Calculated properties

When an O atom (bonded to 3 Ga; 2.78 Å from the defect) at interstitial H (charge -1; as H on metal; nearest metals Zn at 1.7 Å, Ga at 1.7 Å, Ga at 2.8 Å, Ga at 3.0 Å and Ga at 3.4 Å) in amorphous Ga-Zn oxide (Ga:Zn = 2:1) is calculated with HSE06 on r²SCAN geometries (remark: such values missed their lab check; a learned potential made the glass; usually not the lowest form at this charge), the ¹⁷O quadrupole coupling constant (C_Q) is 6.16 MHz.

We ran HSE06 on r²SCAN geometries on an O atom (bonded to 1 In and 2 Zn; 2.84 Å from the defect) at interstitial H (charge +1; as a hydroxyl; nearest metals Ga at 2.4 Å, Zn at 2.6 Å, In at 2.7 Å, Ga at 3.2 Å and Zn at 3.3 Å) in low-density amorphous structure of InGaZnO4 at 4.75 grams per cubic centimetre (remark: such values missed their lab check; a learned potential made the glass; includes a lasting rearrangement of the glass) and found that its ¹⁷O quadrupole coupling constant (C_Q) is 4.38 MHz.

When an O atom (bonded to 1 In and 2 Ga; 3.00 Å from the defect) at interstitial H (charge -1; as H on metal; nearest metals Ga at 1.7 Å, In at 2.1 Å, Ga at 2.5 Å, Ga at 3.1 Å and Ga at 3.4 Å) in amorphous In-Ga oxide (In:Ga = 1:2) is calculated with r2SCAN (remark: such values missed their lab check; a learned potential made the glass; usually not the lowest form at this charge), the ¹⁷O quadrupole coupling constant (C_Q) is 4.07 MHz and the electric-field-gradient (EFG) asymmetry η is 0.45.

When an O atom (bonded to 3 Ga; 2.96 Å from the defect) at an O vacancy (charge 0; the missing O was bonded to 1 In and 2 Ga; nearest metals Ga at 1.3 Å, Ga at 1.4 Å, In at 2.6 Å, Ga at 3.3 Å and In at 3.7 Å) in amorphous In-Ga oxide (In:Ga = 1:5) is calculated with LAK on r²SCAN geometries (remark: such values missed their lab check; a learned potential made the glass), the ¹⁷O quadrupole coupling constant (C_Q) is 5.24 MHz.

When an O atom (bonded to 1 In and 2 Ga; 2.70 Å from the defect) at an O vacancy holding one H (charge +1; as H on metal; the missing O was bonded to 4 In; nearest metals In at 2.2 Å, In at 2.2 Å, In at 2.4 Å, In at 2.6 Å and In at 3.6 Å) in amorphous oxide of In and Ga in the atomic ratio 2:1 is calculated with LAK on r²SCAN geometries (remark: such values missed their lab check; a learned potential made the glass), the ¹⁷O quadrupole coupling constant (C_Q) is 5.25 MHz.

We ran HSE06 on r²SCAN geometries on an O atom (bonded to 1 In and 2 Ga; 3.27 Å from the defect) at an O vacancy (charge 0; the missing O was bonded to 1 In, 1 Ga and 2 Zn; nearest metals Zn at 1.7 Å, In at 1.7 Å, Zn at 1.8 Å, Ga at 2.4 Å and Ga at 3.6 Å) in amorphous multicomponent oxide with In, Ga and Zn cations in a mole ratio of 1:4:1 (remark: such values missed their lab check; a learned potential made the glass) and found that its ¹⁷O quadrupole coupling constant (C_Q) is 5.44 MHz.

We ran r2SCAN on an O atom (bonded to 3 In; 2.90 Å from the defect) at an O vacancy holding one H (charge +1; as H on metal; the missing O was bonded to 4 In; nearest metals In at 2.0 Å, In at 2.4 Å, In at 2.5 Å, In at 2.7 Å and Zn at 3.1 Å) in amorphous oxide of In and Zn in the atomic ratio 5:1 (remark: such values missed their lab check; a learned potential made the glass) and found that its ¹⁷O quadrupole coupling constant (C_Q) is 2.72 MHz and its electric-field-gradient (EFG) asymmetry η is 0.59.

We ran LAK on r²SCAN geometries on an O atom (bonded to 1 In and 2 Ga; 3.04 Å from the defect) at an O vacancy holding one H (charge +1; as H on metal; the missing O was bonded to 2 In and 1 Ga; nearest metals Ga at 1.9 Å, In at 2.3 Å, In at 2.3 Å, Zn at 3.0 Å and In at 3.7 Å) in amorphous multicomponent oxide with In, Ga and Zn cations in a mole ratio of 1:2:1 (remark: such values missed their lab check; a learned potential made the glass) and found that its ¹⁷O quadrupole coupling constant (C_Q) is 5.42 MHz.

When an O atom (bonded to 3 In; 3.25 Å from the defect) at an O vacancy holding two H (charge 0; as two H on metals; the missing O was bonded to 3 In and 1 Ga; nearest metals In at 2.1 Å, Ga at 2.2 Å, In at 2.4 Å, In at 2.4 Å and Ga at 3.7 Å) in amorphous multicomponent oxide with In, Ga and Zn cations in a mole ratio of 3:2:1 is calculated with r2SCAN (remark: such values missed their lab check; a learned potential made the glass), the ¹⁷O quadrupole coupling constant (C_Q) is 4.71 MHz and the electric-field-gradient (EFG) asymmetry η is 0.47.

We ran HSE06 on r²SCAN geometries on an O atom (bonded to 4 Zn; 2.91 Å from the defect) at an O vacancy (charge 0; the missing O was bonded to 1 Ga and 3 Zn; nearest metals Zn at 1.6 Å, Ga at 1.6 Å, Zn at 1.8 Å, Ga at 3.0 Å and Zn at 3.0 Å) in amorphous oxide of Ga and Zn in the atomic ratio 1:1 (remark: such values missed their lab check; a learned potential made the glass) and found that its ¹⁷O quadrupole coupling constant (C_Q) is 3.23 MHz.

When an O atom (bonded to 4 Zn; 3.99 Å from the defect) at an O vacancy (charge 0; the missing O was bonded to 1 In and 3 Zn; nearest metals Zn at 1.7 Å, In at 1.8 Å, Zn at 2.1 Å, Zn at 2.2 Å and Zn at 3.2 Å) in amorphous oxide of In and Zn in the atomic ratio 1:5 is calculated with LAK on r²SCAN geometries (remark: such values missed their lab check; a learned potential made the glass; includes a lasting rearrangement of the glass), the ¹⁷O quadrupole coupling constant (C_Q) is 2.49 MHz.

We ran r²SCAN with semicore states on an O atom (bonded to 2 In and 1 Ga at 1.81 to 2.18 Å) in amorphous oxide of In and Ga in the atomic ratio 1:1 (defect-free, quenched sample 7) (remark: such values missed their lab check; a learned potential made the glass) and found that its ¹⁷O quadrupole coupling constant (C_Q) is 6.63 MHz.

We ran LAK on r²SCAN geometries on an O atom (bonded to 2 In and 1 Zn; 3.64 Å from the defect) at an O vacancy holding one H (charge +1; as H on metal; the missing O was bonded to 1 In and 3 Zn; nearest metals Zn at 1.9 Å, Zn at 2.0 Å, In at 2.3 Å, Zn at 2.6 Å and Zn at 3.4 Å) in amorphous oxide of In and Zn in the atomic ratio 1:2 (remark: such values missed their lab check; a learned potential made the glass) and found that its ¹⁷O quadrupole coupling constant (C_Q) is 4.04 MHz.

We ran HSE06 on r²SCAN geometries on an O atom (bonded to 4 In; 3.94 Å from the defect) at an O vacancy with one H 4.0 Å away (charge -1; as H on metal; the missing O was bonded to 4 In; the metals nearest to the vacant site are In at 1.7 Å, In at 1.9 Å, In at 2.0 Å, Zn at 3.7 Å and Ga at 3.8 Å) in amorphous multicomponent oxide with In, Ga and Zn cations in a mole ratio of 4:1:1 (remark: such values missed their lab check; a learned potential made the glass; metals trap two of the electrons, and in HSE06 such forms are almost never as stable as charge +1) and found that its ¹⁷O quadrupole coupling constant (C_Q) is -1.88 MHz.

When an O atom (bonded to 1 Ga and 3 Zn at 1.94 to 2.24 Å) in amorphous multicomponent oxide with In, Ga and Zn cations in a mole ratio of 2:1:3 (defect-free, quenched sample 5) is calculated with LAK on r²SCAN geometries (remark: such values missed their lab check; a learned potential made the glass), the ¹⁷O quadrupole coupling constant (C_Q) is 2.53 MHz.

When an O atom (bonded to 1 In, 2 Ga and 1 Zn at 1.87 to 2.20 Å) in amorphous In-Ga-Zn oxide (In:Ga:Zn = 2:3:1) (defect-free, quenched sample 8) is calculated with LAK on r²SCAN geometries (remark: such values missed their lab check; a learned potential made the glass), the ¹⁷O quadrupole coupling constant (C_Q) is 3.08 MHz.

We ran HSE06 on r²SCAN geometries on an O atom (bonded to 4 Zn; 3.60 Å from the defect) at interstitial H (charge -1; as a hydroxyl; nearest metals Zn at 2.5 Å, Zn at 2.5 Å, In at 2.6 Å, In at 2.9 Å and In at 3.1 Å) in amorphous oxide of In and Zn in the atomic ratio 1:1 (remark: such values missed their lab check; a learned potential made the glass; it may ionize in a larger cell; metals trap two of the electrons, and in HSE06 such forms are almost never as stable as charge +1; includes a lasting rearrangement of the glass; the sign means little, as η is near 1) and found that its ¹⁷O quadrupole coupling constant (C_Q) is 1.82 MHz.

When an O atom (neighbours Zn at 1.87 Å (which has 4 O), Zn at 1.88 Å (4 O), Zn at 1.93 Å (4 O); 2.94 Å from the defect) at an O vacancy (charge 0; the missing O was bonded to 2 In and 1 Zn; nearest metals In at 2.0 Å, In at 2.1 Å, Zn at 2.6 Å, Zn at 2.8 Å and Zn at 3.4 Å) in amorphous In-Zn oxide (In:Zn = 1:3) is calculated with r2SCAN (remark: such values missed their lab check; a learned potential made the glass; it may ionize in a larger cell), the ¹⁷O quadrupole coupling constant (C_Q) is 3.49 MHz and the electric-field-gradient (EFG) asymmetry η is 0.78.

When an O atom (of a hydroxyl; neighbours Zn at 2.03 Å (which has 4 O), In at 2.28 Å (5 O), In at 2.28 Å (5 O); H at 0.986 Å; 0.99 Å from the defect) at an O vacancy holding two H (charge 0; as one H on metal and a hydroxyl; the missing O was bonded to 2 In and 1 Ga; nearest metals Ga at 1.9 Å, In at 2.3 Å, In at 2.5 Å, Zn at 3.2 Å and Zn at 3.8 Å) in amorphous multicomponent oxide with In, Ga and Zn cations in a mole ratio of 5:1:6 is calculated with r2SCAN (remark: such values missed their lab check; a learned potential made the glass; it may ionize in a larger cell), the ¹⁷O quadrupole coupling constant (C_Q) is -5.06 MHz and the electric-field-gradient (EFG) asymmetry η is 0.15.

We ran LAK on r²SCAN geometries on an O atom (bonded to 2 In and 1 Zn; 2.55 Å from the defect) at an O vacancy holding two H (charge 0; as two H on metals; the missing O was bonded to 3 In and 1 Zn; nearest metals In at 2.0 Å, In at 2.1 Å, In at 2.4 Å, Zn at 2.7 Å and In at 3.3 Å) in amorphous oxide of In and Zn in the atomic ratio 2:1 (remark: such values missed their lab check; a learned potential made the glass) and found that its ¹⁷O quadrupole coupling constant (C_Q) is 4.96 MHz.

When an O atom (bonded to 3 In at 2.05 to 2.28 Å) in amorphous multicomponent oxide with In, Ga and Zn cations in a mole ratio of 3:1:1 (defect-free, quenched sample 5) is calculated with LAK on r²SCAN geometries (remark: such values missed their lab check; a learned potential made the glass), the ¹⁷O quadrupole coupling constant (C_Q) is 3.03 MHz.

We ran HSE06 on r²SCAN geometries on an O atom (bonded to 4 Ga; 3.18 Å from the defect) at interstitial H (charge +1; as a hydroxyl; nearest metals Ga at 2.3 Å, Ga at 2.4 Å, Ga at 2.7 Å, Ga at 2.9 Å and Ga at 3.1 Å) in amorphous oxide of Ga and Zn in the atomic ratio 5:1 (remark: such values missed their lab check; a learned potential made the glass; the sign means little, as η is near 1) and found that its ¹⁷O quadrupole coupling constant (C_Q) is -2.94 MHz.

We ran LAK on r²SCAN geometries on an O atom (bonded to 1 Ga and 3 Zn at 1.88 to 2.00 Å) in amorphous In-Ga-Zn oxide (In:Ga:Zn = 1:3:6) (defect-free, quenched sample 5) (remark: such values missed their lab check; a learned potential made the glass) and found that its ¹⁷O quadrupole coupling constant (C_Q) is -2.82 MHz.

We ran HSE06 on r²SCAN geometries on an O atom (neighbours In at 2.10 Å (which has 4 O), In at 2.17 Å (5 O), In at 2.24 Å (6 O), In at 2.41 Å (5 O); 2.57 Å from the defect) at an O vacancy (charge +2; the missing O was bonded to 3 In; nearest metals In at 2.2 Å, In at 2.4 Å, In at 2.6 Å, In at 3.0 Å and In at 3.4 Å) in amorphous-phase In2O3 (remark: such values missed their lab check; a learned potential made the glass) and found that its ¹⁷O quadrupole coupling constant (C_Q) is 2.78 MHz and its electric-field-gradient (EFG) asymmetry η is 0.75.